| Formula | System | Functional | Remark | Initial-state In 1s binding-energy shift (relative to its element's mean in the defect-free film) [eV] | Initial-state In 1s binding-energy shift (relative to the same atom without the defect) [eV] |
|---|---|---|---|---|---|
| amorphous form of InGaZnO4 | In atom (with a share of the trapped electrons; neighbours O at 2.14, 2.18, 2.30 and 2.32 Å; nearest metal Ga at 2.61 Å; 1.52 Å from the defect) at an O vacancy holding one H (charge -1; as H on metal; the missing O was bonded to 1 In, 1 Ga and 1 Zn; nearest metals In at 1.5 Å, Ga at 1.6 Å, Ga at 2.6 Å, Ga at 3.5 Å and Ga at 3.6 Å) | DFT (r2SCAN) | not checked against measurements; a learned potential made the glass; the structure isn't a minimum in HSE06; metals trap two of the electrons, and in HSE06 such forms are almost never as stable as charge +1; without the cell's charged background, about 0.2 eV higher per unit of positive charge; with the core hole its sign may differ | -0.04 | 0.19 |